Computed values

Q: What does PBEsol on r²SCAN geometries give for an extra In atom in hydrogenated amorphous silicon carbonitride (SiCN:H) with 39% H (charge 0, mean over cells' lowest sites) (remark: not checked against measurements; the glass is a bond-switching model)?
A: The heat of solution relative to bulk In is 1.86 eV and the solution energy referenced to the isolated In atom is -0.86 eV.

Task: estimate the r²SCAN molecular dynamics result for one impact of a neutral 25 eV F atom on adsorbate-free W(110) (normal incidence, impact parameters 0.87 Å to top-layer W and 0.84 Å to W at depth 2.1 Å, slab at 0 K, depth measured from the topmost host atom, positive inward) (remark: one trajectory, not a mean).
Answer: projectile KE after 21.4 fs 19.68 eV, projectile KE after 26.1 fs 16.49 eV, projectile KE after 34.9 fs 22.43 eV, projectile KE after 39.1 fs 21.71 eV, projectile KE after 43.3 fs 21.07 eV and projectile KE after 52.1 fs 19.62 eV

Task: estimate the HSE06 result for Cl on O's site in amorphous Ga-Zn oxide (Ga:Zn = 2:1) (at an O site originally bonded to Ga at 1.84 Å, Ga at 1.86 Å, Ga at 1.87 Å, Fermi level at the conduction band minimum, against ½Cl2 and ½O2) (remark: a learned potential made the glass; not checked against measurements; one site in one model).
Answer: E_f (q = +1) 3.71 eV

Task: estimate the r2SCAN result for an O atom (bonded to 2 Ga and 2 Zn; 3.60 Å from the defect) at an O vacancy (charge 0; the missing O was bonded to 1 In and 3 Ga; nearest metals Ga at 1.4 Å, Ga at 1.5 Å, Ga at 2.4 Å, In at 2.4 Å and Ga at 3.2 Å) in amorphous In-Ga-Zn-O (In:Ga:Zn = 1:3:2) (remark: not checked against measurements; a learned potential made the glass; with the core hole its sign may differ).
Answer: initial-state ΔBE(O 1s) vs. the O mean in the defect-free film 0.71 eV and defect-induced initial-state shift in the O 1s binding energy of the same atom -0.07 eV

Q: What does scalar-relativistic ωB97M-V give for an isolated neutral Cs–Bi atom pair (lowest state found, referenced to the free atoms) (remark: not checked against measurements; lacks spin-orbit coupling, which matters here)?
A: The V(r = 2 Å) is 10.31 eV, the V(r = 2.2 Å) is 4.737 eV, the V(r = 2.4 Å) is 1.975 eV, the V(r = 2.6 Å) is 0.658 eV, the V(r = 2.8 Å) is -0.156 eV and the V(r = 3 Å) is -0.734 eV.

Q: What does ωB97M-V//r²SCAN+rVV10 give for dicarbonyl(cyclopentadienyl)(ethyl)ruthenium adsorbed on amorphous Si₃N₄ with surface densities of 4.3 NH₂ and 4.3 NH per nm² (simulation cell cross-section 1.16 nm²) (remark: not checked against measurements; one patch of a glass that a learned potential made; the slab has a lower form)?
A: The adsorption energy of the intact molecule, negative when bound is -0.87 eV.

Q: What does RPBE ΔSCF on r²SCAN+rVV10 geometries give for an N atom (in C2H6N; bonded to 2 C, and to 2 Ru of the surface) of the adsorbed product of the step SiMe3* → SiMe2* + Me* (earlier: SiMe3(NMe2) dissociates at its bond to NMe2) on bare Ru(0001) slab (adsorbed at an areal density of 0.99/nm²) (remark: its lab check passed, but had no case like this; the product may have lower forms)?
A: The N 1s binding energy (referenced to the Fermi level, calibrated to one measured line) is 398.51 eV.

Q: What does HSE06 on r²SCAN+rVV10 geometries give for BaZrO₃ crystallized in a perovskite lattice (space group I4/mcm, zero stress) (remark: not checked against measurements)?
A: The calculated band gap is 4.75 eV.